Computed values

compound	symmetry	system	method	result
lithium nickel oxide Li2NiO3	C2/m	(010) slab, 4.2 Å film	DFT (PBEsol)	average nearest-neighbor distance 1.831 Å; film thickness measured between the outermost atomic centers 3.038 Å; minimum interatomic distance 1.707 Å
Sc-Hf-Ir-Cu compound ScHfIrCu	F-43m	(110) slab, 4.5 Å film	r²SCAN+D3(BJ)	E_surf 1.86 J/m2